Calculated properties

Task: estimate the r²SCAN+rVV10 result for a single Mo adatom on Mo(110) with In in a quarter of its top layer (remark: the added element's arrangement is assumed).
Answer: minimum adatom–Mo distance in the ground-state adsorption geometry 2.42 angstrom, elevation above the unadsorbed surface's outermost atom at the energetically lowest site 1.17 angstrom, Bader charge at the most stable site -0.09 e and abs(m_s) of the adatom from Hirshfeld partitioning, lowest-energy adsorption site 0.00 μ_B